{"formula": "LaPd₂Rh₂Hg", "sg": "Imm2", "xc": "DFT-r2SCAN", "enthalpy of formation [eV atom⁻¹]": -0.46}